| Formula | Space group | Method | Enthalpy of formation [eV per atom] |
|---|---|---|---|
| SrFe2O4 | Imma | HSE06 | -1.86 |
| BaNbAs₂ | P6₃/mmc | PBEsol | -0.71 |
| NbCd₃ | Pm3̄m | LAK | 0.17 |
| BaSrRu2O6 | Imm2 | PBEsol | -1.89 |
| Cs₂CuIrBr₆ | Fm3̄m | PBEsol | -0.97 |
| Zr₄AlCN₄ | Imm2 | MACE-MPA-0 (machine-learned potential) | -1.35 |
| Ga2B4As3Sb3 | P3m1 | HSE06 | 0.07 |
| Sn₅Si₃ | P4̄m2 | MACE-MPA-0 (machine-learned potential) | 0.12 |
| Ti₃NbC₂N₂ | R3̄m | PBEsol | -1.37 |
| Al₃O | P6₃22 | MS0 | -0.64 |
| Ti₄VSe₈ | C2/m | PBEsol | -1.14 |
| Li₂CaY₃S₆ | C2/m | r2SCAN | -2.23 |